DFT results

| Compound | Space group | Case | Functional | Remark | Result |
|---|---|---|---|---|---|
| β-Ga2O3 | C2/m | Fe substituting for Ga complexed with Mg substituting for Ga, charge -1, spin 5/2, on the Ga site with 6 O at a mean 2.00 Å and the Ga site with 6 O at a mean 2.00 Å, about C1 symmetry, nucleus: O with 2 Ga at 1.83 to 1.93 Å and 1 Fe at 1.99 Å, 1.99 Å from the atom with the most spin | r²SCAN on HSE06 geometries | in a test radical the isotropic part was over 25% off the all-electron value | ¹⁷O hyperfine coupling (Axx + Ayy + Azz)/3 -15.1 MHz; ¹⁷O dipolar hyperfine coupling T (A∥ = a_iso + 2T) -2.51 MHz |
| OH(ads) on CO-precovered Mo(110) with a CO areal density of 12.5 × 10^14 cm⁻² | - | surface cell area 1.12 nm² | optB88-vdW//rev-vdW-DF2 | the same calculation in rev-vdW-DF2 missed its lab check on clean surfaces | formation energy ΔEf with respect to gaseous H2O and H2 -0.85 eV; shift in adsorption energy vs. the clean surface (positive if weaker) 0.61 eV |
| bare GaN(10-10) | - | ordered monolayer of the phosphonic acid C11H25O3P (R-PO(OH)2 → RPO3H* + H*, R = undecyl, H* on a surface anion), 3.04 molecules per nm², 1 per cell | rev-vdW-DF2 | this kind of calculation missed its lab check; such tilts were far too large; protons moved, so the layer isn't quite the equation's product | tail-group tilt (from surface normal) 58 ° |
| initially bare (1-102) surface of α-Al2O3 after O → 2 F exchange at 1.6 O sites per nm² | - | reaction O(surface) + 2 HF(g) → 2 F(surface) + H2O(g), 1.22 nm² surface cell | r²SCAN+rVV10 | not checked against measurements; a rebuilt layer, which a real surface needn't reach | avg. reaction energy, zero to current coverage -2.22 eV; mean energy of reaction for raising the coverage from 0.8 per nm² to this value -2.24 eV |